Computed values

Na5ErMo4O16 (I41/a), neutral O vacancy, O-rich | r²SCAN | formation energy 5.12 eV
C6H8O2N2S (P-1) | r²SCAN+rVV10 | K0 14 GPa
YThSi2 (Pmma), (110) surface | r²SCAN | work function Φ 3.37 eV
Ba5Nb2O10 (Cmc21, No. 36) | r²SCAN | formation energy -3.09 eV per atom
La2BeGeO6 (Fm-3m), (110) surface | r²SCAN | surface energy per unit area 1.20 J m⁻²
Cs4NiAs2 (R-3m) | r²SCAN | shear modulus of elasticity 5 GPa | Young's modulus (Y) 14 GPa
ScZrC (R3, No. 146), dilute O solute | r²SCAN | solution energy of O on the C site -5.99 eV | E_sol(O_C) at the solubility limit 0.86 eV | O_C defect relaxation volume ΔV_rel -4.2 Å³
PdHf8Ti15O48 (Cm, No. 8) | r²SCAN | crystallographic density Dx 6.08 g/cm3 | ΔE vs. competing phases 52 meV per atom | cohesive energy of the solid 6.95 eV per atom
AgGePH3Br3 (R3m, No. 160) | HSE06 | atomic volume 24.1 A^3/atom
PdBi2 (Pnnm, No. 58), (101) slab, slab: large | r²SCAN | meta-GGA (r2SCAN) adsorption energy for *H 0.33 eV | E_ads of CO (r2SCAN) -0.48 eV | r²SCAN adsorption energy difference ΔE_H − ΔE_CO 0.81 eV
B2 LuIr | r²SCAN | magnetization M 0.00 μB per atom
Sr5Bi2O2 (P4/mmm, No. 123) | r²SCAN | calculated bandgap 0.99 eV